Simulation summary

Task: estimate the detailed balance with unit sticking on optB88-vdW//rev-vdW-DF2 result for the HCOOH adsorbate on Mo(321) (remark: the same calculation in rev-vdW-DF2 missed its lab check on binding energies).
Answer: common logarithm of the desorption rate coefficient k_des in s⁻¹ at 200 °C -1.1, common logarithm of the desorption rate coefficient k_des in s⁻¹ at 300 °C 2.1 and common logarithm of the desorption rate coefficient k_des in s⁻¹ at 400 °C 4.2

Task: estimate the r2SCAN-D4/SMD//B3LYP-D4 with 12 explicit outer waters result for the aqueous equilibrium [AsO2(OH)2]⁻ ⇌ [AsO3(OH)]²⁻ + H⁺ (remark: the same calculation in ωB97M-V/SMD missed its lab check; the method's mean absolute error on like measurements is 2.6 log units).
Answer: −log₁₀ Ka (T = 25 °C) 6.3

Task: estimate the r2SCAN ΔSCF on r2SCAN+rVV10 geometries result for a surface W atom (bonded to H and 10 W, and to C of the adsorbate; level with the adsorbate-free surface's top heavy atom) beside reacted SiH(NMe2)3 (split into C6H18N3Si (on W) and H (on W)) on adsorbate-free W(110) (surface concentration Γ = 0.88 nm⁻²) (remark: its lab check passed, but had no case like this; other products may be lower).
Answer: W 4f7/2 BE (vs. EF, one-point calibration to experiment) 31.34 eV, W 4f7/2 CLS relative to the substrate component -0.05 eV, initial-state component of the W 4f7/2 binding energy shift with respect to the substrate line 0.05 eV and final-state contribution to the W 4f7/2 core-level shift relative to the substrate peak -0.10 eV

Task: estimate the rev-vdW-DF2 on r2SCAN+rVV10 geometries result for one triplet O2 molecule in organosilicate glass (SiCOH) with CH3/Si = 1/3 (Si30C10O55H30 model) (min.-energy site, 1 cell, d(center–nearest atom) = 2.71 Å in pristine glass, min. contact d(O···H) = 2.76 Å) (remark: not checked against measurements; the glass is a bond-switching model; the search can miss sites where the gas takes an electron or reacts).
Answer: E_sol (vs. free gas, < 0 if bound) -0.21 eV

Task: estimate the r2SCAN-D4//ωB97X-D3(BJ) result for the gas-phase electron-impact dissociative ionization e + SiF(NH2)2 → SiF(NH2)⁺ + NH2 + 2e (remark: not checked against measurements).
Answer: thermodynamic threshold energy at 0 K 11.67 eV

Q: What does HSE06 give for an O vacancy with added H near the interface of amorphous SiO2 on amorphous InGaZnO4 (3.3 Å into the amorphous InGaZnO4 from interface 1) (remark: one site in one model; includes a wider rearrangement of the stack; a lower structure may be missing; the passivant doesn't stay bonded at the defect; its depth differs with its charge; not checked against measurements)?
A: The H binding energy relative to interstitial H 6.0 Å into a-InGaZnO4, positive if bound, EF at the VBM of a-InGaZnO4 is -0.39 eV, the hydrogen binding energy with respect to interstitial H 6.0 Å into amorphous InGaZnO4 (positive = bound), Fermi level in the middle of the amorphous InGaZnO4 band gap is -0.39 eV and the E_bind (> 0 if bound) relative to interstitial H 6.0 Å into amorphous InGaZnO4, EF at CBM (a-InGaZnO4) is -0.39 eV.

Task: estimate the PBEsol ΔSCF on r2SCAN+rVV10 geometries result for a C atom (bonded to 3 H and N; one of 6 alike) of intact adsorbed Al(NMe2)3 on amorphous Al2O3 with 7.2 OH groups/nm² (surface concentration Γ = 0.90 nm⁻²) (remark: not checked against measurements; one small patch, and a learned potential made the glass; the surface is metastable, as it has a lower form; at best metastable, as a reacted form is lower; a bond of the surface opens).
Answer: C 1s core-level shift (CLS) with respect to carbon bonded to 3 H and one N in the free tris(dimethylamido)aluminium molecule -0.41 eV

Task: estimate the RPBE//r2SCAN+rVV10 result for the etch step (*O)3Si(NH2) + H2O(g) → (*O)3Si(OH) + NH3(g) (H2O replacing NH2) on SiO2(101) surface in the α-cristobalite phase with a silanol number of 4.9 OH/nm² (single silanols) (computational cell spanning 1.63 nm² in the surface plane) (remark: r2SCAN+rVV10 missed its lab check on barriers).
Answer: ΔE‡ relative to the adsorbed reactants 1.53 eV, transition-state energy minus the sum of the isolated reactant energies 1.11 eV and transition-state energy relative to the adsorbed products 1.49 eV

Q: What does scalar-relativistic r2SCAN give for an isolated pair of neutral Xe and Hf atoms (lowest electronic state found, spin-unrestricted) (remark: spin-contaminated, so the true ground state's may differ)?
A: The difference between the numbers of majority- and minority-spin electrons at 0.45 Å is 0.00, the difference between the numbers of majority- and minority-spin electrons at 1.5 Å is 0.00, the difference between the numbers of majority- and minority-spin electrons at 1.6 Å is 0.00, the difference between the numbers of majority- and minority-spin electrons at 1.8 Å is 2, the difference between the numbers of majority- and minority-spin electrons at 2 Å is 2 and the difference between the numbers of majority- and minority-spin electrons at 2.2 Å is 2.

Q: What does PBEsol give for the band of the umbrella of CH3 bonded to N (one mode per cell) at the reacting site after the step Si-H* + Hf(NEtMe)4 → Si-NEtMe* + HfH(NEtMe)3 on dimerized Si(100) slab (2×1 reconstruction, one terminal H per dimer atom) (cell covering 1.2 square nanometres) (remark: the product may have lower forms)?
A: The harm. freq. is 1376 cm⁻¹.

Task: estimate the r2SCAN+rVV10 on rev-vdW-DF2 geometries result for an ordered monolayer of the sulfonic acid C18H38O3S (R-SO3H → RSO3* + ½ H2, R = octadecyl) on bare Ru(0001) substrate (coverage 4.54 molecules nm⁻², 2 per surface cell) (remark: this kind of calculation missed its lab check; such changes were mostly too negative).
Answer: work function change upon coating -2.99 eV

Task: estimate the ωB97M-V/SMD//B3LYP-D4 with 12 explicit outer waters result for the aqueous half-reaction [MoO4]²⁻ + 2 H2O + H⁺ + e⁻ ⇌ [MoO(OH)5]²⁻ (remark: the method's mean absolute error on like measurements is 0.19 V).
Answer: standard reduction potential E° versus the standard hydrogen electrode -0.42 V

Q: What does scalar-relativistic ωB97M-V give for the isolated neutral Li–Ir diatomic system (energies in the center-of-mass system, classical scattering by the repulsive branch of the lowest state identified) (remark: not checked against measurements)?
A: The momentum-transport cross section for collisions at 100 eV is 2.05 Å², the momentum-transport cross section for collisions at 300 eV is 1.14 Å², the momentum-transport cross section for collisions at 1000 eV is 0.527 Å² and the momentum-transport cross section for collisions at 3000 eV is 0.224 Å².

Task: estimate the HSE06 on r2SCAN geometries result for an O atom (bonded to 2 In and 2 Zn; 3.63 Å from the defect) at interstitial H (charge -1; as a hydroxyl; nearest metals In at 2.6 Å, In at 2.8 Å, Zn at 2.8 Å, In at 2.9 Å and Zn at 3.0 Å) in amorphous In-Ga-Zn oxide (In:Ga:Zn = 4:2:3) (remark: such values missed their lab check; a learned potential made the glass; it may ionize in a larger cell; metals trap two of the electrons, and in HSE06 such forms are almost never as stable as charge +1; the sign means little, as η is near 1).
Answer: ¹⁷O QCC (C_Q) 2.87 MHz

Q: What does r2SCAN give for an O atom (bonded to 1 Ga and 2 Zn; 2.83 Å from the defect) at an O vacancy holding one H (charge +1; as H on metal; the missing O was bonded to 1 Ga and 3 Zn; nearest metals Zn at 1.5 Å, Zn at 2.1 Å, Zn at 2.1 Å, Ga at 2.4 Å and Zn at 3.4 Å) in amorphous Ga-Zn oxide (Ga:Zn = 1:5) (remark: not checked against measurements; a learned potential made the glass; without the cell's charged background, about 0.2 eV higher per unit of positive charge; with the core hole its sign may differ)?
A: The initial-state ΔBE(O 1s) vs. the O mean in the defect-free film is -0.70 eV and the defect-induced initial-state shift in the O 1s binding energy of the same atom is 0.16 eV.

Task: estimate the CCSD(T)//ωB97X-D3(BJ) result for the gas-phase dissociative ionization e⁻ + SeH(tBu) → Se(tBu) + H⁺ + 2 e⁻ (remark: not checked against measurements).
Answer: thermodynamic threshold energy at 0 K 16.84 eV

Task: estimate the HSE06 + Boltzmann transport with a constant relaxation time result for B19 MoIr (r2SCAN cell and atomic positions, with c > a > b) (remark: the same calculation in r2SCAN missed its lab check on Hall coefficients for a constant mean free path).
Answer: low-field Hall coefficient R0 for H ∥ a at T = 295 K 2.07 ×10⁻¹⁰ m³/C, normal Hall coefficient at 295 K (low field along b, negative for n-type conduction) 2.44 ×10⁻¹⁰ m³/C, ordinary Hall resistivity per unit field ρH/B at 295 K for weak B along c (negative for electron-like conduction) 1.19 ×10⁻¹⁰ m³/C and orientation-averaged normal Hall coefficient at 295 K (low field, negative for n-type conduction) 1.90 ×10⁻¹⁰ m³/C

Q: What does r2SCAN+rVV10//rev-vdW-DF2 give for I atom transfer from adsorbed SiICH3 to the Si-terminated (112) surface of tetragonal MoSi2, leaving SiCH3* (remark: the same calculation in rev-vdW-DF2 missed its lab check; the saddle is mainly another motion than the bond's breaking)?
A: The activation energy (Ea) relative to the adsorbed reactant state is 0.18 eV.

Q: What does r2SCAN-D4//ωB97X-D3(BJ) give for the ligand-exchange pathway from SiH(CH3)3 + Al(CH3)3 to Si(CH3)4 + AlH(CH3)2 in the gas phase (remark: not checked against measurements)?
A: The enthalpy of reaction at 298 K is -1.2 kJ mol⁻¹.

Task: estimate the r2SCAN ΔSCF on r2SCAN+rVV10 geometries result for a Cl atom (in Cl5Si2; bonded to Si; one of 3 alike) of the adsorbed product of the step O-H* + Si2Cl6 → O-Si(SiCl3)Cl2* + HCl (SiCl3 = trichlorosilyl) on hydroxyl-covered monoclinic HfO2(-111) with OH densities of 2.3 nm⁻² (terminal) and 2.3 nm⁻² (bridging) (surface concentration Γ = 0.76 nm⁻²) (remark: its lab check passed, but had no case like this; the product may have lower forms).
Answer: Cl 2p3/2 BE (vs. E_vac of the adsorbate-free surface, one-point calibration to experiment) 204.33 eV

Task: estimate the LAK + Boltzmann transport with a constant mean free path result for YNiC2 (Amm2) (r2SCAN-relaxed structure, a < b < c) (remark: not checked against measurements; the lattice has imaginary phonons at 295 K in one or more functionals).
Answer: relative resistivity change in a transverse magnetic field (orbital effect, averaged over three axes, B times mean free path of 100 T nm) 0.51 %, relative resistivity change in a transverse magnetic field (orbital effect, averaged over three axes, B times mean free path of 1000 T nm) 23 %, longitudinal orbital MR (three-axis average, field × mean free path = 100 T nm) 0.19 % and longitudinal orbital MR (three-axis average, field × mean free path = 1000 T nm) 11 %

Q: What does CCSD(T)//PBE0-D3(BJ) give for the gas-phase reaction NCl3 → NCl2 + Cl (remark: not checked against measurements)?
A: The bond dissociation enthalpy (BDE) at 298 K is 143.5 kJ mol⁻¹.

Task: estimate the HSE06 (relaxed in HSE06) result for the H2O/2OH defect from one additional water molecule in a-InGaZnO4 (270 K/ps quench) (at a site beside a void where it rests at charge 0 as two hydroxyls, with O bonded to Ga at 1.85 Å, In at 2.09 Å, and O bonded to Zn at 1.96 Å, Zn at 2.01 Å, Zn at 2.15 Å, Fermi level at the conduction band minimum, against water vapour) (remark: a learned potential made the glass; not checked against measurements, and a related check on crystals missed; without dispersion; one site in one model).
Answer: charged-state formation energy (q = 0) -1.84 eV

Q: What does TASK on r2SCAN geometries give for Si (Fd-3m) substitutionally doped with 1.5×10²¹ cm⁻³ Sb (3.12 at.%) (periodic neutral impurities, r2SCAN lattice of the undoped host, spin-orbit coupling neglected) (remark: not checked against measurements)?
A: The v_doped/v_undoped (band velocity at the Fermi surface, supercell folding corrected) is 1.01, the Bloch character of the unfolded band at the Fermi energy is 97 %, the site-projected band weight on Sb (Fermi surface) is 8.2 % and the projected weight of the undoped band on the atom to be replaced, at the Fermi surface is 3.1 %.